Simulation summary

Ba2RuRhGe2 [P-4m2] was studied in hybrid DFT (HSE06) (remark: doubtful: it relaxed to a cell whose proportions differ from the given one's by over 8%), where its lowest q = 0 optical phonon frequency ν_opt (minus sign if imaginary) equals 64.01 cm^-1. Within HSE06+D3, monoclinic AgNCO [P2_1/m] is found to have a lowest q = 0 optical phonon frequency ν_opt (minus sign if imaginary) of 38.40 cm^-1.